Computed values

GeSi₆C [P3m1, trigonal] / r2SCAN+rVV10 / calculated band gap: 0.00 eV
HfV2AlIn3 [Fmm2] / LAK / calculated band gap: 0.00 eV
LiSnAs [R-3m, rhombohedral] / B1WC / calculated band gap: 0.32 eV
Li3WO3F3 [R3] / DFT-HSE06 / calculated band gap: 6.41 eV
SnWS₄ [P-6m2, hexagonal] / vdW-DF-cx / calculated band gap: 0.00 eV
Ag2InAuSn2 [P-4m2] / DFT-HSE06 / calculated band gap: 0.00 eV
Be2Zn2SeTe3 [Cm] / DD-r2SCANH / calculated band gap: 2.78 eV
Mg2CoSn [P63/mmc], +2% uniaxial strain along [11-20] / DFT-HSE06 / calculated band gap: 0.00 eV
HgGa₄P₄Te [R3m, rhombohedral], in the unit cell of HgGa₄P₄Se / DFT-HSE06 / calculated band gap: 0.50 eV
NbSi₄GeC₄ [Cm, monoclinic] / DFT-HSE06 / calculated band gap: 0.00 eV
V₃CrRu₄ [Im-3m, cubic] / DFT-PBEsol / calculated band gap: 0.00 eV
In₂Sc₂AlN₅ [R3m, rhombohedral] / DFT-HSE06 / calculated band gap: 2.11 eV